Simulation summary

VSe2H (R3m) was studied in vdW-DF2, where its median photon energy of the optical transitions equals 2.812 eV.